* a-Al2O3 slab with 7.2 surface OH per nm², reaction O-H* + Mo(MeCp)(CO)2(NO) → O-Mo(CO)2(NO)* + MeCpH (Mo(MeCp)(CO)2(NO) = dicarbonyl(methylcyclopentadienyl)(nitrosyl)molybdenum) at a full inhibitor layer of aniline (bound by aniline + OH* → C6H6N* + H2O; 4.5 per nm²), less one molecule per cell,, 1.11 nm² slab cell, gas phase at 10 Pa: transition-state theory on ωB97M-V//r2SCAN+rVV10 (remark: not checked against measurements; from a constrained structure, not a true saddle; one patch of a glass that a learned potential made; the slab has a lower form; with estimated vibrations) common logarithm of the forward reaction rate coefficient (per second, from the adsorbed state) at 250 °C -32.9
* AlMe2Cl adsorbed on GaN(0001), with three Cl for every four top Ga atoms, coverage 0.95 per nm², intact: r2SCAN+rVV10 (remark: the slab has an unscreened polarization field; at best metastable, as a reacted form is lower in r2SCAN+rVV10; a bond of the surface opens) surface deformation energy 1.97 eV, adsorbate preparation energy 2.47 eV, ΔE_int of the deformed adsorbate and slab -5.16 eV, nonlocal correlation contribution to the adsorption energy (dispersion) -0.39 eV
* zinc-blende phase of GaN in which beryllium substitution for 18.8% of the cations is compensated by vacancies on 6.25% of the nitrogen sublattice, σ = 0, single SQS configuration, Ga39Be9N45: DFT-PBEsol (remark: not checked against measurements) energy relative to the wurtzite phase 41.7 meV per formula unit
* reactant complex of the gas-phase reaction Mo(MeCp)(CO)(NO) + Si(OH)2(OSiH3)2 → MoH(OSi(OH)(OSiH3)2)(MeCp)(CO)(NO), singlet; second reactant: a molecular model of a geminal silanol; surface modeled: silica: PBE0-D3(BJ)//ωB97X-D3(BJ) (remark: not checked against measurements) enthalpy at 298 K with respect to the infinitely separated reactants -172.5 kJ/mol
* CaPd2Ge2 (I4/mmm), r2SCAN lattice parameters and atomic positions: r2SCAN + spin-orbit coupling ballistic conductance per unit area across the (001) plane 0.619 ×10¹⁵ S/m², ballistic conductance per unit area across the (100) plane 0.669 ×10¹⁵ S/m², ballistic conductance per unit area across the (110) plane 0.659 ×10¹⁵ S/m², ballistic conductance per unit area across the (101) plane 0.676 ×10¹⁵ S/m², ballistic conductance per unit area across the (111) plane 0.673 ×10¹⁵ S/m²
* substitutional N_O defect at the (010) 180° domain wall of Pca2_1 Hf0.5Zr0.5O2, with the tetragonal pattern reversed and the polar layers in register, which is locally Pbca, cations ordered in planes that alternate along c, at +1% biaxial strain across the polar axis, charge -1, defect at (0.25, 0.75, 0.25) of the non-polar parent's cell, 3-fold O site, one defect per 53 Å² of wall: LDA on r2SCAN+rVV10 geometries (remark: not checked against measurements; uncorrected for its images' field, which can attract the wall) E_bind (defect–wall, positive when attractive) 0.051 eV, unsigned energy difference of the defect between the two domains 0.000 eV
* Si (silicon), interstitial Re atom, charge 0, spin 1/2, about D2 symmetry, nucleus: Si with 4 Si at 2.35 to 2.36 Å, 5.95 Å from the atom with the most spin, mean of 4 alike: DD-PBE0 on HSE06 geometries (remark: sensitive to the k-mesh; the isotropic part lacks core polarization) Si-29 contact hyperfine constant -14.5 MHz, anisotropic ²⁹Si hyperfine constant b (A∥ = a + 2b) -0.78 MHz
* a free-standing (011) film of 8 cation layers cut from polar orthorhombic (Pca21) ZrO2, polar axis c, with 3 NH3 taken up on each face per 38 Å² cell: PBEsol on r2SCAN+rVV10 geometries (remark: not checked against measurements) bulk energy of the parent phase with respect to monoclinic P21/c bulk 52.3 meV per cation
* NHNH adsorbate on Cu(111): rev-vdW-DF2 minimum adsorbate–surface N–Cu distance 1.96 Å, N–H bond distance in the adsorbate 1.03 Å, N–N bond distance in the adsorbate 1.36 Å
* Al(CH3)2* → Al(CH3)* + CH3* on Ni(111): optB88-vdW//rev-vdW-DF2 (remark: this method puts whole depositions too far uphill) Δ_rE for separately adsorbed species -0.39 eV
* B/Gd co-substituted wurtzite AlN with cation-site fractions of 12.5% B and 12.5% Gd, σ = 0, single SQS configuration, Al36B6Gd6N48: DFT (LDA) basal-plane static dielectric constant at fixed strain 10.49, static k value along c at fixed strain 11.98
* HF2⁻-mediated Si–N bond breaking in the Si(NHSiH3)3-NH2 cluster model of silicon nitride in water, 3 additional explicit water molecules, 1 M etchant, associative mechanism: r2SCAN-D4/SMD//B3LYP-D4 (remark: this method missed its lab check; ωB97M-V's Si-N barriers are far below those from measured etch rates) Δ‡G at 25 °C (greatest increase from the reactants or any preceding local minimum) 29.9 kJ/mol, log10 k (Eyring, per bond, k in s⁻¹, 25 °C, 1 M etchant) 7.6
* AlN constrained to the flat-layered hexagonal structure with Sc (25% of total cations) progressively filling consecutive cation layers stacked along [0001], σ = 0, Al36Sc12N48 supercell: r2SCAN+rVV10 a 3.431 Å, lattice parameter c 4.187 Å
* (Y, Ta) co-doped anatase TiO2 (1 Y_Ti + 1 Ta_Ti in 16 f.u.), minimum-energy configuration among those examined, no residual stress, sp. gr. P1, anatase parent-cell axes (a ≤ b), monodomain at constant strain and 0 K: r2SCAN+rVV10 with PBEsol's Born charges and ε∞ (remark: this method missed its lab check; the cell is polar, so this may be a frozen ferroelectric's response) smallest principal component of the static permittivity tensor 25.7, intermediate principal static dielectric constant 53.8, max. principal static k-value 61.2
* AlMe3 adsorbed on amorphous SiO2 with 4.1 Si-CH3 per nm², molecular adsorption, coverage 0.69 nm⁻²: RPBE-D3//r2SCAN+rVV10 (remark: not checked against measurements; one small patch, and a learned potential made the glass; at best metastable, as a reacted form is lower in r2SCAN+rVV10) adsorption energy with respect to half a free trimethylaluminium dimer -0.27 eV
* anatase titanium dioxide, interstitial H atom adjacent to a N-on-O substitution, charge 0, Cs symmetry, local vibrational mode: the highest of 2, mainly a stretch of N-H: RPBE at r2SCAN's lattice ω_harm 3314 cm⁻¹
* β-silicon nitride, Re-on-Si substitution, total spin moment of 1 μB in the 0 charge state and 0 μB in the -1 charge state: DD-r2SCAN (remark: such barriers missed their lab check, and real ones can be far lower) classical barrier for electron capture at charge state 0 (configuration-coordinate diagram) 1.85 eV, Marcus activation energy for electron capture by the defect in charge state 0 1.74 eV
* GaAs (gallium arsenide) (F-43m), glide on (111) with slip vector 1/2[1-10], shuffle plane, n-type with a carrier density of 2×10²⁰ cm⁻³: DFT-r2SCAN (remark: not checked against measurements) unstable SFE with both in-plane and out-of-plane relaxation 1178 mJ/m², normalised shear displacement at the peak of the γ-line, relaxed laterally and along the normal 0.5
* NiSb3 (Im-3), r2SCAN lattice parameters and atomic positions: r2SCAN + spin-orbit coupling + Boltzmann transport with a constant mean free path (remark: the same calculation in r2SCAN missed its lab check) Hall carrier density at 295 K from the absolute value of the average Hall coefficient 0.800 ×10²² cm⁻³, carrier Hall mobility normalised to a mean free path of 1 nm at 295 K 4.35 cm2/V·s
* 4H-SiC (P63mc), interstitial O next to interstitial O, 4H polytype, charge +1, spin 1/2, about Cs symmetry, nucleus: O with 1 C at 1.42 Å and 1 Si at 1.58 Å, part of the defect, 2.27 Å from the atom with the most spin: PBEsol on HSE06 geometries (remark: this charge is never the stable one) ¹⁷O A_iso -57.3 MHz, b(¹⁷O) in A∥ = a + 2b -5.36 MHz, quadrupolar coupling constant χ of oxygen-17 -8.04 MHz, integrated spin magnetization in the atom's Voronoi volume 0.040 electrons
* H-transfer step from adsorbed CH3CHCHC to the Rh(211) surface, CH3CHCHC* → CH2CHCHC* + H*: rev-vdW-DF2 (remark: this method missed its lab check) forward activation barrier from the adsorbed reactant 0.28 eV
* bixbyite In2O3 (Ia-3), Cr on In's site, on the In site with 6 O neighbours at a mean 2.18 Å, net spin 2 μB at charge +1 and 3 μB at charge 0, in a metastable form at charge +1: DFT-HSE06 (remark: the host also self-traps holes; such barriers missed their lab check, and real ones can be far lower) Marcus barrier height for hole trapping at the defect with charge 0 0.00 eV
* gas-phase reaction SnMe3(Me-amd) → SnMe2(Me-amd) + Me, Me-amd: N,N'-dimethylacetamidinato: ωB97M-V//PBE0-D3(BJ) BDE_298 288.5 kJ/mol, Gibbs free energy change of the reaction at 298 K and 1 bar 236 kJ/mol, Gibbs free energy change of the reaction at 500 K and 1 bar 200 kJ/mol, Gibbs free energy change of the reaction at 700 K and 1 bar 164 kJ/mol
* monoclinic HfO2 (P21/c), P on Hf's site, net spin 1 μB at charge 0 and 0 μB at charge -1: HISS (remark: one charge is never the lowest (negative U); the host also self-traps holes; such barriers missed their lab check, and real ones can be far lower) classical barrier for hole capture at charge state -1 (configuration-coordinate diagram) 0.88 eV, Marcus barrier height for hole trapping at the defect with charge -1 0.58 eV
* Cu_In in free-standing monolayer InSe: r2SCAN+rVV10 (remark: such values missed their lab check) trap level E_t − E_v (1+/2+) -0.68 eV, trap depth E_c − E_t (1+/2+) 2.75 eV, ε(+2/+1) − E_vac -6.95 eV, trap level E_t − E_v (0/1+) 0.02 eV, trap depth E_c − E_t (0/1+) 2.06 eV, ε(+1/0) − E_vac -6.25 eV
* (111)-oriented SrTiO3/BaTiO3 perovskite superlattice, 3 and 1 cation planes in turn, stress-free, space group Cm, pseudocubic axes a ≤ b ≤ c: PBEsol on r2SCAN+rVV10 geometries (remark: not checked against measurements) mean Born dynamical charge of titanium in the a direction 7.00 e, bb component of the Born effective charge tensor averaged over Ti sites 6.93 e, mean titanium Born dynamical charge along c 6.90 e, mean Born dynamical charge of oxygen in the a direction -3.20 e, bb component of the Born effective charge tensor averaged over O sites -3.18 e, mean oxygen Born dynamical charge along c -3.17 e
* Pt3Ge2 (Cmcm), axes a < c < b: DFT-r2SCAN lattice constant a 3.488 Å, lattice constant b 12.224 Å, c 7.596 Å
* the aqueous oxidation of the Ge-Si bond of Ge(SiH3)3-SiH3 (a cluster model of SiGe) by HO2⁻, 3 further explicit waters, etchant at 1 mol/L, multistep oxidation: LC-ωPBE-D3(BJ)/SMD//B3LYP-D4 (remark: this method missed its lab check) G(reactant complex) − G(separated reactants) at 25 °C 26.9 kJ/mol, Gibbs free energy change from the isolated reactants to the first intermediate, in which the bond remains intact, at 25 °C 23.7 kJ/mol, free energy of INT2 (bond broken, no replacement group bound) with respect to the isolated reactants at 25 °C 24.0 kJ/mol, Gibbs energy of the third transition state relative to the separated reactants (Ge-O forms and O-O breaks, 25 °C) 69.1 kJ/mol, G(product complex) − G(separated reactants) at 25 °C -390.3 kJ/mol
* the reaction Ti(N(CH3)2)2Cl* + Al(CH3)3Cl* → Ti(N(CH3)2)2(CH3)Cl* + Al(CH3)2Cl* on Al-terminated Al3Ti(110): RPBE//rev-vdW-DF2 ΔE‡ from the separately adsorbed reactants 1.46 eV
* Mo (molybdenum) (Im-3m), unsupported 1.34-nm-thick nanosheet with (110) faces, made, 6 monolayers: DFT-r2SCAN Fermi-level DOS per atom 0.689 states/(eV atom)
* SiH(CH3)2 adsorbed on Pt(111): rev-vdW-DF2 (remark: some starts fell apart, so it may be short-lived) net QTAIM charge on the adsorbate 0.60 e, Δφ on adsorption at 1.29 nm² per adsorbate -0.44 eV, largest harmonic frequency of the adsorbed species 3006 cm⁻¹
* H-terminated Si0.5Ge0.5(100)-(2×1) (one H per dimer atom), C atom (in C2H5Zn; bonded to 3 H and C) of reacted ZnEt2 (split into C2H5Zn (on Ge) and C2H5 (on Si)), areal coverage of 0.82 per square nanometer: HSE06 ΔSCF on r2SCAN+rVV10 geometries (remark: its lab check passed, but had no case like this; one random arrangement of the alloy; other products may be lower) C 1s core-level binding energy (CLBE, from the surface's pre-adsorption vacuum level, aligned to one measured peak) 289.73 eV